RuAl (Pm-3m), step along [1-10] on the (110) surface, unreconstructed, one layer high, from the vicinal (4 4 -1) surface with terraces 11.9 Å wide, second lowest-energy edge termination in PBEsol at midway chemical potentials, whose least coordinated atom is Ru with 7 neighbours, with 0.5 fewer Al atoms per period than the crystal and its terraces would have, for the Al atom with 11 neighbours within 3.09 Å | PBEsol | atomic shift from the bulk-truncated position perpendicular to the vicinal plane (positive toward the vacuum) -0.01 angstrom | average bond length change relative to bulk 0.1 %
polar orthorhombic (Pca21) ZrO2 with Ge on 6.25% of the cation sites, (001) film at -3% biaxial strain, one quasi-random Zr30Ge2O64 cell, single domain, axis 1 the long one and 3 along the polarization as counted from fluorite | r2SCAN (remark: not checked against measurements) | piezoelectric coefficient e33 -0.73 C/m2 | piezoelectric coefficient e31 -1.32 C/m2 | piezoelectric coefficient e32 -2.46 C/m2 | piezoelectric coefficient e15 -0.11 C/m2 | piezoelectric coefficient e24 0.97 C/m2
fluorinated α-Al2O3(0001), with 15.3 F per nm², ligand transfer F* + AlCl(CH3)2 → Cl* + AlF(CH3)2, which hands Cl to a top Al atom (originally bonded to 3 O and 3 F), 1.37 nm² cell | RPBE//r2SCAN+rVV10 (remark: not checked against measurements; a surface atom is also pulled from its site) | reaction energy to the adsorbed products, referenced to the separated reactants, excluding desorption 1.05 eV
Mo monomer on W(110) with a quarter of the first-layer atoms replaced by Ni | transition-state theory on r2SCAN+rVV10 (remark: not checked against measurements; the added element's arrangement is assumed; the prefactor is assumed, and may be tenfold off) | per-path rate constant for adatom exchange with a surface atom at 25 °C 4.8e-15 s⁻¹ | per-path rate constant for adatom exchange with a surface atom at 100 °C 1.2e-09 s⁻¹ | per-path rate constant for adatom exchange with a surface atom at 250 °C 0.0017 s⁻¹ | per-path rate constant for adatom exchange with a surface atom at 400 °C 4.3 s⁻¹
ZrSi (Cmcm, #63), Si–vacancy pair on the Zr sublattice | r2SCAN + transition-state theory with r2SCAN vibrations (remark: this method missed its lab check on diffusion in compounds; a lower path may exist) | base-10 logarithm of the a-axis defect diffusivity in cm²/s at 300 °C -26.4
the gas-phase dissociation InH2(PH3)⁻ → InH(PH3) + H⁻ | ωB97M-V//ωB97X-D3(BJ) (remark: not checked against measurements) | ΔE_diss(0 K) 2.05 eV
MoSi₂(001) slab (I4/mmm, #139), C11b structure, 15.6 Å slab, relaxed in the 1×1 cell, cut between atomic planes 1.33 Å apart, with Si outermost on both sides, for the outermost Si atom | r2SCAN | vertical shift from the bulk lattice site (positive towards the vacuum) -0.11 angstrom | magnitude of the lateral shift from the unrelaxed bulk position 0.00 angstrom | q_Bader -0.07 e | minimum Si-Si distance 2.486 angstrom
calcium- and silicon-codoped wurtzite AlN, with 25% and 25% of cation sites occupied, respectively, stress-free, one quasi-random Al24Ca12Si12N48 cell, uniform polarization reversal through the layered hexagonal structure | PBEsol (remark: not checked against measurements) | energy barrier for polarization reversal 272.2 meV per formula unit | ΔE(reversed − initial), same dopant site occupancy 7.9 meV per formula unit | spontaneous polarization Ps (half the switched charge along c) 119.6 μC/cm²
gas-phase reaction TaHCl4 → TaHCl3 + Cl | PBE0-D3(BJ) | bond strength as the dissociation enthalpy at T = 298 K 387.8 kJ mol⁻¹ | ΔS of reaction at T = 298 K and p = 1 bar 150 J/(mol K)
one additional Ga atom in an sp²-bonded amorphous BN network, charge +1, Fermi level at mid-gap, mean over cells' lowest sites | DD-PBE0 on r2SCAN geometries (remark: not checked against measurements; the glass is a bond-switching model; the glass settled further in some cells) | formation energy with μ_Ga set to the energy of an isolated Ga atom -3.12 eV
diamond cubic Si (Fd-3m), Cd on Si's site, in its lowest form at each charge | r2SCAN | (-/2-) defect level above the top of the valence band 0.63 eV | pressure coefficient of ε(-1/-2) − EV -2 meV/GPa | pressure coefficient of the depth of the (-1/-2) charge transition level below the conduction band edge -16 meV/GPa; vs observed: Si (Fd-3m): defect level above the valence band = 0.55 eV (for Cd, double acceptor, (0/-), substitutional)
surface reaction cyclo[CH(SiCl₂)CHCHCHCH]* → (C5H5)* + SiCl₂* over the Si-terminated (110) plane of Mo₃Si | rev-vdW-DF2 (remark: this method missed its lab check; the barrier may be far too high, as the path may not begin at the reactant's lowest pose) | forward activation barrier from the adsorbed reactant 1.00 eV
Rh (Fm-3m), free-standing 1.76 nm thick (111) film, 8 atomic layers, with 8 N atoms/nm² adsorbed in an ordered layer on the top face, 300 K, current along [10-1] | r2SCAN (remark: not checked against measurements; magnetic here, unlike the bulk, perhaps spuriously; functionals differ widely on its moments; the adsorbed layer is unstable against desorbing as molecules; for the clean film: the relaxation wasn't fully converged; for the clean film: its moments are unsure) | ballistic conductance relative to the clean film along the same crystal direction 0.845
beta-Si3N4 (P63/m), Hf on Si's site, net spin 1 μB at charge -1 and 0 μB at charge -2 | r2SCAN (remark: from an extrapolated curve; such barriers missed their lab check, and real ones can be far lower) | ΔEb for hole capture, q = -2 (classical, from potential energy curves along the configuration coordinate) 1.69 eV
solid Ru(cod)(acac)2, molecular crystal, space group P21/c, 4 formula units per primitive cell | rev-vdW-DF2 | ρ 1.563 g/cm^3 | length of the crystallographic unique axis 15.951 angstrom
the gas-phase reaction GaMe2Cl + NH3 → GaMeCl(NH2) + CH4 | ωB97M-V//PBE0-D3(BJ) (remark: not checked against measurements; the barrier from the reactants' complex may be much higher) | Δ‡H (one step, 298 K, from separated reactants) 83.9 kJ mol⁻¹ | ΔG‡ (298 K, 1 bar), one step, relative to separated reactants 128 kJ mol⁻¹ | ΔG‡ (500 K, 1 bar), one step, relative to separated reactants 158 kJ mol⁻¹ | ΔG‡ (700 K, 1 bar), one step, relative to separated reactants 186 kJ mol⁻¹
Hf(NH₃)(a) → Hf(NH₂)(a) + H(a) on HfN(100)-Hf/N | harmonic transition-state theory on rev-vdW-DF2 (remark: this method missed its lab check on barriers; the program warned about an electronic state; the barrier may be too low, as DFT didn't follow the whole path) | log10 of the forward rate coefficient in s⁻¹ at 200 °C 10.4 | log10 of the forward rate coefficient in s⁻¹ at 300 °C 10.7 | log10 of the forward rate coefficient in s⁻¹ at 400 °C 11.0 | common logarithm of the rate constant of the back reaction in s⁻¹ per site, at 300 °C and unit coverages -1.8
Al3Sc (Pm-3m), Zn on Sc's site | RPBE + defect scattering theory (remark: not checked against measurements) | dρ_0/dc (c → 0) 18.7 μΩ cm per at.%
antiparallel-stacked heterobilayer of SnS₂ atop GaSe with the stacking sequence AbbA CbA, sites lettered from the bottom, anions in capitals, strained to a common lattice | rev-vdW-DF2 with spin-orbit coupling (remark: not checked against measurements) | energy of the top of the valence band measured from the vacuum level on the upper side, at 0.24 of the distance from Γ to K -6.067 eV | layer-projected weight of the valence band maximum (VBM) on layer 1 from the bottom 89 % | layer-projected weight of the valence band maximum (VBM) on layer 2 from the bottom 11 % | CBM energy at the M point referenced to the top-surface vacuum level -5.526 eV | fraction of the CBM state localized on layer 1 from the bottom 4 % | fraction of the CBM state localized on layer 2 from the bottom 96 %
In-Zn-O in the amorphous phase (In:Zn at. ratio 1:1), In atom (bonded to 6 O; 3.26 Å from the defect) at interstitial H (charge -1; as H on metal; nearest metals Zn at 1.7 Å, In at 1.8 Å, In at 3.1 Å, Zn at 3.1 Å and In at 3.3 Å) | HSE06 on r2SCAN geometries (remark: such values missed their lab check, which had only other elements; a learned potential made the glass; usually not the lowest form at this charge; includes a lasting rearrangement of the glass) | ¹¹⁵In NMR quadrupolar coupling parameter C_Q -191 MHz
vacancy of oxygen at the 180-degree domain wall on (100) in polar orthorhombic (Pca21) HfO₂, with the tetragonal pattern reversed and the polar layers in register, charge +2, defect at (0.25, 0.75, 0.25) of the non-polar parent's cell, 3-fold O site, one defect per 51 Å² of wall | LDA on r2SCAN+rVV10 geometries (remark: not checked against measurements; the wall slides freely from some places; the wall is held partway through a step, so it depends on the defects' spacing; uncorrected for its images' field, which can attract the wall) | binding energy of the defect to the domain wall, positive for attraction 1.071 eV
elementary step Al(CH₃)₂ClI* → Al(CH₃)ClI* + CH₃* on Al-terminated γ-phase TiAl(110) | rev-vdW-DF2 (remark: this method missed its lab check) | forward activation barrier from the adsorbed reactant 1.15 eV
Ru(EtCp)2 adsorbed on bare θ-TaN(0001), ending in Ta, coverage 1.12 per nm², reacted: split into RuC14H17 (on Ta) and H (on Ta), 1 Ru-C, 1 C-C and 1 C-H bonds opened and 1 Ru-C bond formed | r2SCAN+rVV10 (remark: this method missed its lab check; the surface is metastable, as it has a lower form; other products may be lower) | reactive adsorption energy from the gas (negative if exothermic) -5.20 eV
a-InGaZnO (In:Ga:Zn = 5:1:6), O atom (neighbours In at 2.09 Å (which has 4 O), In at 2.15 Å (5 O), In at 2.21 Å (5 O), In at 2.44 Å (6 O); 1.77 Å from the defect) at an O vacancy (charge +2; the missing O was bonded to 4 In; nearest metals In at 1.7 Å, In at 2.1 Å, In at 2.3 Å, In at 2.5 Å and Zn at 3.2 Å) | r2SCAN ΔSCF (remark: not checked against measurements; a learned potential made the glass; includes a lasting rearrangement of the glass; without the cell's charged background, about 0.2 eV higher per unit of positive charge) | XPS chemical shift ΔEb of the O 1s level relative to its mean in the defect-free film 0.37 eV
interstitial H in a non-crystalline In-Ga-Zn mixed oxide (In:Ga:Zn = 2:3:1 by moles of metal), 174-atom sample no. 2, Fermi level at the conduction band minimum, against ½H2 | HSE06 (relaxed in HSE06) (remark: a learned potential made the glass; not checked against measurements; includes a lasting rearrangement of the glass) | most-stable-site formation energy (charge -1, OH plus two adjacent trapped electrons) -0.06 eV
bare Mo(110), ordered monolayer of the carboxylic acid C5H10O2 (R-COOH → RCOO* + ½ H2, R = butyl), 4.77 molecules per nm², 1 per cell | BEEF-vdW on rev-vdW-DF2 geometries (remark: this kind of calculation missed its lab check; such changes were mostly too negative; a carboxylate has bent over, and binds through its carbon too) | work function shift ΔΦ on coating -0.73 eV
the reaction Ni(acac)* + H* → Ni* + Hacac* on Ni/Si-terminated NiSi(111), Hacac: acetylacetone (enol), acac: acetylacetonate | optB88-vdW//rev-vdW-DF2 (remark: this method puts whole depositions too far uphill) | ΔE_rxn (species adsorbed separately) 0.82 eV
amorphous form of InGaZnO₄, Ga atom (bonded to 4 O; 2.65 Å from the defect) at interstitial H (charge +1; as a hydroxyl; nearest metals Zn at 2.3 Å, Ga at 2.5 Å, Zn at 2.6 Å, Ga at 2.7 Å and Zn at 3.4 Å) | LAK on r2SCAN geometries (remark: such values missed their lab check; a learned potential made the glass) | ⁷¹Ga QCC (C_Q) 20.1 MHz
scandium-doped zinc blende GaN, 50 at.% on the cation sublattice, stress-free, one quasi-random Ga24Sc24N48 cell | HSE06 on r2SCAN+rVV10 geometries (remark: not checked against measurements) | energy relative to the wurtzite-type (B4) structure 63.9 meV per formula unit
SiO₂(101) (α-cristobalite, 4.9 single silanols/nm²), band of the Si-C stretch of CH2 bonded to C and Si (mixed with the skeletal bend at Si bonded to C, two Cl and O; symmetric Si-O stretch of O bonded to two Si; one mode per cell) at the reacting site after the step O-H* + Si(nPr)Cl3 → O-Si(nPr)Cl2* + HCl, 1.6 nm² cell | rev-vdW-DF2 (remark: the product may have lower forms) | d_avg of the bonds involved in the stretching mode 1.853 angstrom
amorphous In-Ga oxide (In:Ga = 3:1), In atom (neighbours O at 2.12, 2.12, 2.18, 2.19 and 2.23 Å; nearest metal Ga at 3.30 Å; 5.07 Å from the defect) at an O vacancy (charge +1; the missing O was bonded to 4 In; nearest metals In at 2.0 Å, In at 2.2 Å, In at 2.3 Å, In at 3.0 Å and Ga at 3.2 Å) | HSE06 on r2SCAN geometries (remark: not checked against measurements; a learned potential made the glass; it may ionize in a larger cell; this method's Ga and In couplings were 30 to 70% too small in two measured radicals; the isotropic part lacks core polarization; this form is never the stable one in HSE06) | isotropic hyperfine parameter a for In-115 138 MHz | smallest-magnitude principal value of the ¹¹⁵In hyperfine tensor 138 MHz | intermediate-magnitude principal value of the ¹¹⁵In hyperfine tensor 138 MHz | largest-magnitude principal value of the ¹¹⁵In hyperfine tensor 139 MHz
rutile TiO₂ supercell (8 formula units) with 2 Ga and 2 Sb substituting for Ti atoms, lowest arrangement found, stress-free, space group Cmmm | r2SCAN+rVV10 (remark: not checked against measurements) | computed band gap 2.06 eV